DFT results

Crystal & Symmetry & System & Functional & Remark & Result \\
\hline
clean (101) face of TiO$_2$ in the anatase structure & - & O atom (bonded to C, and to Ti of the surface; one of 2 alike) of intact adsorbed Mo(CO)6, coverage 0.86 per nm² & r2SCAN ΔSCF on r2SCAN+rVV10 geometries & its lab check passed, but had no case like this & O 1s core ionization energy (relative to the vacuum level of the surface with no adsorbate, calibrated using one experimental peak) 539.47 eV; O 1s chemical shift referenced to the substrate's own O 1s line 3.89 eV; initial-state part of BE(O 1s) − BE(substrate O 1s) 2.71 eV; final-state contribution to the O 1s core-level shift relative to the substrate peak 1.18 eV \\
molybdenum hemicarbide & No. 60 & Si substitutional on C (SiC) & r2SCAN & - & Si Bader charge -0.25 e; magnetic moment on the Si atom 0 Bohr magnetons; trace of the relaxation volume tensor 11.8 Å³; shortest Si-Mo interatomic distance 2.30 Å \\
P on In's site near the interface of Al2O3 on In-terminated InP(001) & - & 3.0 Å into the InP from interface 1, the upper cation-terminated (001) face of InP against Al2O3, at a site bonded to 4 P & HSE06 & one site in one model; includes a wider rearrangement of the stack; not converged with the cell's size; this method missed its lab check; includes rebonding & mass-weighted displacement ΔQ between charge states +2 and 0 24.2 amu^½ Å \\
MgZnO2 (Pmc21) with Nb on 3.12% of the Zn sites (6.6×10²⁰ cm⁻³) & - & ordered alloy, periodic array of neutral dopants, at the undoped r2SCAN lattice, site symmetry m & r2SCAN & not checked against measurements & mean Nb nearest-neighbour bond length 2.066 Å; smallest first-neighbour distance around niobium 2.024 Å; maximum nearest-neighbor (NN) distance d$_{max}$ of Nb 2.180 Å; Nb off-center displacement 0.35 Å; net magnetic moment per dopant 2.01 Bohr magnetons; average bond length of the replaced host atom before doping 1.982 Å \\
rock salt Al0.67Sc0.33N with Si on 2.08% of the cation sites and C on 2.08% of the anion sites & - & stress-free, one quasi-random Al31Sc16SiCN47 cell & PBEsol & not checked against measurements & unit-cell dimension a 4.212 Å \\
Ru(cod)(CO)3 adsorbed on Ru(0001) precovered with 7.5 NH per nm² & - & 1.59 nm² cell, cod: 1,5-cyclooctadiene & rev-vdW-DF2 & it may split as it lands; the layer has a lower arrangement that the search missed & Bader charge on the adsorbate (net) -1.59 e; adsorption-induced work function shift Δφ 0.21 eV; harmonic ν$_{max}$ of the adsorbate 3054 1/cm \\
reaction Al(Cp)* → Al* + (Cp)* on Al-terminated NiAl(100) & - & - & harmonic transition-state theory on r2SCAN+rVV10//rev-vdW-DF2 & the same calculation in rev-vdW-DF2 missed its lab check on barriers; the barrier may be far too high, as the path may not begin at the reactant's lowest pose & log10 of the reverse rate coefficient in s⁻¹ per surface site at 300 °C, for unit coverages of the reacting species -2.0; log10 of the fraction of gas-phase collisions with the surface that lead to reaction at 300 °C 0.0 \\
gas-phase reaction CoCl2 + (CH3)2NNH2 → Co(CH3N(CH3)NH)Cl + HCl & - & - & PBE0-D3(BJ)//ωB97X-D3(BJ) & the same calculation in ωB97M-V missed its lab check on transition metals' reaction enthalpies & ΔH of reaction at 298 K 60.8 kJ/mol \\